Computed values

Formula & Space group & Theory & Result \\
\hline
silver copper oxide (Ag2CuO2) & Immm & r²SCAN+U & mean Bader basin volume (Ag) 16.8 Å³; mean Bader basin volume (Cu) 10.0 Å³; mean Bader basin volume (O) 10.6 Å³ \\
ordered CuInTe1.5S0.5 & C2 & r²SCAN+rVV10 & mean Bader basin volume (Cu) 16.3 Å³; mean Bader basin volume (In) 23.0 Å³; mean Bader basin volume (Te) 37.8 Å³; mean Bader basin volume (S) 26.8 Å³ \\
IK2Na2O6 & C2/m & r²SCAN & mean Bader basin volume (K) 19.6 Å³; mean Bader basin volume (Na) 8.4 Å³; mean Bader basin volume (I) 8.4 Å³; mean Bader basin volume (O) 17.2 Å³ \\
VCrMnRu & F-43m & r²SCAN & mean Bader basin volume (V) 10.5 Å³; mean Bader basin volume (Cr) 12.4 Å³; mean Bader basin volume (Mn) 11.6 Å³; mean Bader basin volume (Ru) 19.4 Å³ \\
titanium zinc tin nitride (Ti4ZnSnN2) & P-6m2 & r²SCAN & mean Bader basin volume (Ti) 10.1 Å³; mean Bader basin volume (Zn) 21.1 Å³; mean Bader basin volume (Sn) 24.3 Å³; mean Bader basin volume (N) 11.7 Å³ \\
copper palladium oxide (CuPdO3) & Cmmm & r²SCAN+U & mean Bader basin volume (Cu) 10.1 Å³; mean Bader basin volume (Pd) 11.3 Å³; mean Bader basin volume (O) 10.5 Å³ \\
Br2Cl2Fr2Pb & I4/mmm & r²SCAN+rVV10 & mean Bader basin volume (Fr) 45.6 Å³; mean Bader basin volume (Pb) 23.0 Å³; mean Bader basin volume (Br) 47.3 Å³; mean Bader basin volume (Cl) 32.7 Å³ \\
thallium oxide (Tl4O3) & P2_1/m & r²SCAN+rVV10 & mean Bader basin volume (Tl) 24.0 Å³; mean Bader basin volume (O) 12.9 Å³ \\
AlCuSeTe & Cc & r²SCAN & mean Bader basin volume (Cu) 16.2 Å³; mean Bader basin volume (Al) 7.5 Å³; mean Bader basin volume (Te) 40.4 Å³; mean Bader basin volume (Se) 33.4 Å³ \\
barium rhodium silicide (Ba2Rh4Si5) & Cmcm & r²SCAN & mean Bader basin volume (Ba) 23.9 Å³; mean Bader basin volume (Rh) 20.2 Å³; mean Bader basin volume (Si) 15.9 Å³ \\
titanium nickel tin antimonide (Ti2Ni2SnSb) & R3m & r²SCAN & mean Bader basin volume (Ti) 11.2 Å³; mean Bader basin volume (Ni) 16.1 Å³; mean Bader basin volume (Sn) 23.3 Å³; mean Bader basin volume (Sb) 25.0 Å³ \\
MgMn3Te4 & P-4m2 & r²SCAN+rVV10 & mean Bader basin volume (Mg) 7.6 Å³; mean Bader basin volume (Mn) 17.2 Å³; mean Bader basin volume (Te) 48.2 Å³ \\